First-principles data

Q: What does r2SCAN+rVV10 give for K₄Np₃S₈Y (R-3m, #166)?
A: The volume is 26.6 Å³ per atom.

Q: What does r2SCAN+rVV10 give for InORb (C2/m, #12)?
A: The electrons per atom (filled shells, O 2p) is 5.0 and the band centre from the valence band top (filled shells, O 2p) is -3.48 eV.